Simulation summary

crystal  symmetry  case  functional  remark  formation energy [eV]
tetragonal AgPdY₂  P4/mmm  neutral native Y interstitial, 32-atom cell, μi = μi(pure element)  HSE06  doubtful: it includes the strain energy of another functional's geometry  3.8
monoclinic Al₅AgCoRu₃  Cm  neutral Al vacancy (next to 2 Ag, 4 Al, 1 Co and 3 Ru), 30-atom cell, μi = μi(pure element)  PET-OMat-S (machine-learned potential)  -  1.8
zirconium(I) chloride  -  neutral Cl vacancy in a sheet, 36-atom supercell, Zr-rich conditions  PBEsol  -  0.9
cubic Al₁₆Rh₇Ti₆  Fm-3m  neutral Mg interstitial, 29-atom cell, μi = μi(pure element)  LDA  doubtful: it includes the strain energy of another functional's geometry  -0.7
Ba3Rh2BiO9  P-3m1  neutral C interstitial, 30-atom cell, from the pure elements  PBEsol  -  -0.7
CdO  Fm-3m  neutral Cd vacancy, 32-atom cell, O-rich  MACE-MPA-0 (machine-learned potential)  -  0.7
tetragonal BeSrAsH  P4/nmm  neutral As-on-Be antisite, 32-atom cell, μi = μi(pure element)  PBEsol  -  3.0
CuSbSnS4  Imma  neutral Cu interstitial, 28-atom cell, from the pure elements  PET-OMat-S (machine-learned potential)  -  0.4
GaAlAsSb  P1  neutral As vacancy (site 2 of 3), 36-atom cell, from the pure elements  r2SCAN  -  4.0
cubic Pt₇Sc  Fm-3m  neutral O interstitial, 32-atom supercell, Pt-rich conditions  TM  doubtful: it includes the strain energy of another functional's geometry  0.9
La3Y2LuO9  P3m1  neutral O vacancy (next to 4 La), 45-atom cell, from the pure elements  SevenNet-l3i5 (machine-learned potential)  -  6.0
rhombohedral MgCa₄Se₅  R-3m  neutral Mg-on-Ca antisite (site 2 of 2), 30-atom cell, μi = μi(pure element)  BEEF-vdW  doubtful: it includes the strain energy of another functional's geometry  1.7
Ba3InSe4Cl  I4/mcm  neutral Li interstitial, 36-atom cell, from the pure elements  PET-OMat-S+D3(BJ) (machine-learned potential)  -  -0.3
Y8P4Se3  C2/m  neutral Y vacancy (next to 3 P and 2 Se), 30-atom cell, from the pure elements  MACE-MPA-0 (machine-learned potential)  -  2.8
WMo3Cu2Al10  Cmmm  neutral Al vacancy (next to 6 Al, 2 Cu, 3 Mo and 1 W), 32-atom cell, from the pure elements  MACE-MPA-0 (machine-learned potential)  -  2.1
hexagonal Mg₁₅Si  P-6m2  neutral N interstitial, 48-atom supercell, Si-rich conditions  MACE-MPA-0 (machine-learned potential)  -  -1.3
orthorhombic Al₂In₂P₃As  Fmm2  neutral native In interstitial, 32-atom cell, μi = μi(pure element)  r²SCAN+SOC  doubtful: it includes the strain energy of another functional's geometry  4.7
tetragonal AgCoTi₄  P4/mmm  neutral Ag-on-Co antisite, 24-atom cell, μi = μi(pure element)  MACE-MPA-0 (machine-learned potential)  -  1.6
trigonal Zn₂AgY₃Mg₃  P31m  neutral Zn-on-Y antisite, 27-atom cell, μi = μi(pure element)  r2SCAN  -  1.7
tetragonal CoRh₂LaB  P4/mmm  neutral Rh vacancy, 30-atom cell, μi = μi(pure element)  MACE-MPA-0 (machine-learned potential)  -  1.0
BeCu2GeTe4  I-4  neutral Ge interstitial, 40-atom cell, from the pure elements  optPBE-vdW  doubtful: it includes the strain energy of another functional's geometry  1.9
tetragonal Ga₅Mg₂  I4/mmm  neutral Mg-on-Ga antisite (9-fold site), 28-atom supercell, Ga-rich conditions  HSE06  doubtful: it includes the strain energy of another functional's geometry  0.5
SnSi6  C2/m  neutral Si vacancy (site 2 of 6), 42-atom cell, Si-rich  r²SCAN+SOC  doubtful: it includes the strain energy of another functional's geometry  3.7
monoclinic ordered Ba₀.₅Ca₀.₅N₂  C2  neutral Ca vacancy, 24-atom cell, μi = μi(pure element)  PBEsol  -  3.0